Computed values

We ran r2SCAN on Ru2Co3Si10 (ruthenium cobalt silicide) (R-3m) (at 10 GPa) and found that its DOS within ~0.4 eV of E_F is 0.345 states/eV per atom.
We ran HSE06 on Mn2Fe3Pt2Pd intermetallic (Pmm2) (remark: not the ground state) and found that its heat of formation is -0.47 eV atom⁻¹.
We ran r2SCAN on Mn6GaGe (manganese gallium germanide) (P-6m2) and found that its elastic constant C13 is 16.43 GPa, its elastic constant C33 is 159.9 GPa, its elastic constant C44 is 67.76 GPa, its largest atomic spin magnetic moment is 3.626 μB, its ν_H is 0.102 and its polycrystalline longitudinal sound velocity is 4.464 km/s.
When PtNi3Cu2 intermetallic (P-3m1) is calculated with PET-OMat-S (machine-learned potential) (remark: without LO-TO splitting), the highest optical phonon frequency at Γ is 263 cm-1.
We ran MACE-MPA-0 (machine-learned potential) on La2IrO5 (lanthanum iridium oxide) (I4/m) (+1.6% biaxial strain in the (100) plane) and found that its energy difference ΔE with respect to the unstrained lattice is 3.875 meV/atom and its avg. in-plane stress (+ = tension) is 2.509 GPa.
We ran TPSS on TiMnIr6 intermetallic (P-6m2) (remark: doubtful: it includes the strain energy of another functional's geometry) and found that its heat of formation is -0.41 eV atom⁻¹.
We ran PET-OMat-S (machine-learned potential) on Ag4WO5 (I4/m) (+1% biaxial strain in the (001) plane) and found that its V/N is 15.0 Å³/atom.
When CaMoS4 (calcium molybdenum sulfide) (I41/a) is calculated with r2SCAN, the hole conductivity effective mass (directional harmonic mean) is 1.222 m₀.
When W2Al3C5 (R-3m) is calculated with r2SCAN, the V/N is 10.0 Å³/atom.
When Hf2MoSiC4 (P3m1) (P3m1 order with 40% unlike pairs) is calculated with SOGGA11, the DOS within ~0.4 eV of E_F is 0.298 states/eV per atom.
We ran HLE17 on ordered Mg0.25Cd0.25Hg0.5Se (P-1) (+2.4% biaxial strain in the (010) plane) and found that its calculated band gap is 1.68 eV.
We ran PET-OMAD-S (machine-learned potential) on ScHfSb (P4/nmm) and found that its heat of formation is -0.73 eV atom⁻¹.
When TlAgMnSnBr6 (R3) is calculated with r2SCAN, the magnetic moment is 0.50 Bohr magnetons per atom.
We ran r2SCAN on silver(I) arsenate (C2/c) and found that its a-axis lattice constant is 10.13 Å, its unit cell dimension b is 4.988 Å, its c-axis lattice parameter is 10.31 Å, its theoretical density is 6.527 g/cm³, its mean distance to the closest neighbouring atom is 1.905 Å and its angle between the a and c axes of the conventional cell is 115.4 deg. Measurements on Ag3AsO4 (P-43n) find a density of 6.657 g/cm³.
We ran LDA on C6H6O7 (P212121) (at 0.5 GPa) and found that its hole conductivity effective mass (directional harmonic mean) is 7.227 m₀.
We ran PBEsol on L12 TiRh3 (+3.6% biaxial strain in the (110) plane, other dimensions held) (remark: doubtful: the k-mesh, or the interpolation on it, may be too coarse) and found that its DOS within ~0.2 eV of E_F is 1.041 states/eV per atom.